ScAl7N8 (space group Cm), Pd on Al's site, an ordered alloy, on the 2a site with 4 N neighbours at a mean 1.91 Å | DFT-HSE06 | distance from the Pd atom to its nearest neighbour, N (charge +2) 1.92 Å | displacement of the Pd atom from the lattice site (charge +2) 0.33 Å | distance from the Pd atom to its nearest neighbour, N (charge +1) 1.99 Å | displacement of the Pd atom from the lattice site (charge +1) 0.35 Å | distance from the Pd atom to its nearest neighbour, N (charge 0) 2.09 Å | displacement of the Pd atom from the lattice site (charge 0) 0.32 Å